(1 0 0) WCo<sub>2</sub>Si<sub>2</sub> surface [I4/mmm, No. 139], thickness t = 3.5 Å by HSE12s (remark: doubtful: it includes the strain energy of another functional's geometry) -> surface energy 0.90 J/m²
thallium nitrite (TlNO<sub>2</sub>) [P3<sub>1</sub>21, No. 152], (10-10)-oriented surface, thickness t = 11.1 Å by DFT-HSE06 -> surface energy 0.06 J/m²
(0 0 1) TiWO<sub>4</sub> surface [P2<sub>1</sub>, No. 4], thickness t = 10.1 Å by WC (remark: doubtful: it includes the strain energy of another functional's geometry) -> surface energy 1.87 J/m²
lanthanum diarsenide (LaAs<sub>2</sub>) [P2<sub>1</sub>/c, No. 14], (0 0 1)-oriented surface, thickness t = 20.3 Å by PET-MAD-S 1.6 (machine-learned potential) -> surface energy 1.00 J/m²
Rb2LaOsO6 [Fm-3m], (110) surface, 9.0 Å film by HSE12s (remark: doubtful: it includes the strain energy of another functional's geometry) -> surface energy 0.64 J/m²
(0 0 1) BiPdAs surface [P2<sub>1</sub>3, No. 198], thickness t = 6.3 Å by DFT-HSE06 (remark: doubtful: it includes the strain energy of another functional's geometry) -> surface energy 0.54 J/m²
(11-20) Pt<sub>3</sub>Rh surface [R-3m, No. 166], thickness t = 4.1 Å by vdW-DF-cx (remark: doubtful: it includes the strain energy of another functional's geometry) -> surface energy 2.82 J/m²
(1 0 0) ordered In<sub>0.4</sub>Al<sub>0.6</sub>P surface [C2, No. 5], thickness t = 8.9 Å by DFT-PBEsol -> surface energy 1.08 J/m²
(1 0 0) AlNi<sub>2</sub>Ti<sub>2</sub> surface [P4/mbm, No. 127], thickness t = 6.7 Å by DFT-HSE06 (remark: doubtful: it includes the strain energy of another functional's geometry) -> surface energy 2.48 J/m²
bismuth oxysulfide (Bi<sub>2</sub>O<sub>2</sub>S) [Pnnm, No. 58], (1 0 0)-oriented surface, thickness t = 5.7 Å by DFT-HSE06 -> surface energy 0.48 J/m²
(1 0 0) WTi<sub>5</sub>Ge<sub>2</sub>Si<sub>2</sub> surface [Cmmm, No. 65], thickness t = 7.1 Å by HSEsol (remark: doubtful: it includes the strain energy of another functional's geometry) -> surface energy 2.16 J/m²
(10-10) AlAu<sub>5</sub> surface [P-62m, No. 189], thickness t = 12.9 Å by DFT-HSE06 (remark: doubtful: it includes the strain energy of another functional's geometry) -> surface energy 0.96 J/m²